Calculations on tetragonal SnO2 (P42/mnm) doped with 5.7×10²⁰ cm⁻³ Nb (2.08% of the Sn sites) (periodic neutral impurities, r2SCAN lattice of the undoped host, spin-orbit coupling neglected) with r2SCAN meta-GGA (remark: not checked against measurements; dopant states pin the Fermi level, so the carrier count is an estimate) yield a mean energy of the third-lowest Nb d level in the conduction band (above the valence band edge) of 3.59 eV, a bottom of the third-lowest Nb d level in the conduction band (above the valence band edge) of 3.38 eV, a top of the third-lowest Nb d level in the conduction band (above the valence band edge) of 3.68 eV, a filling of the third-lowest Nb d level in the conduction band of 0.0 % and a share on Nb of the third-lowest Nb d level in the conduction band of 68 %.